DFT results

CeBr2 [R3m] by r2SCAN+rVV10 => formation enthalpy -1.97 eV atom⁻¹
Cl8 Mn2 Sb1 Tl1 [#12] by r2SCAN+U+rVV10 => formation enthalpy -1.23 eV atom⁻¹
Fe2 H1 Na1 O8 P2 [#2] by r2SCAN+U => formation enthalpy -2.13 eV atom⁻¹
Na5Sn2 intermetallic [#166] by r²SCAN => formation enthalpy -0.24 eV atom⁻¹
Li2Pt intermetallic [#191] by r²SCAN => formation enthalpy -0.56 eV atom⁻¹
Ag1 O5 P1 Pu1 [#15] by r²SCAN => formation enthalpy -2.42 eV atom⁻¹
lanthanum hafnium antimonide (La3HfSb5) [#193] by r2SCAN+rVV10 => formation enthalpy -1.22 eV atom⁻¹
Sr4In3 intermetallic [#148] by r²SCAN => formation enthalpy -0.46 eV atom⁻¹
ScNbO4 [C2/c] by r²SCAN => formation enthalpy -3.33 eV atom⁻¹
strontium indium bismuth phosphide (Sr2In2Bi2P) [#12] by r2SCAN+rVV10 => formation enthalpy -0.68 eV atom⁻¹
silver gold fluoride (AgAuF3) [#14] by r²SCAN => formation enthalpy -1.15 eV atom⁻¹
Cr1 F6 Ge2 [#15] by r2SCAN+U+rVV10 => formation enthalpy -2.28 eV atom⁻¹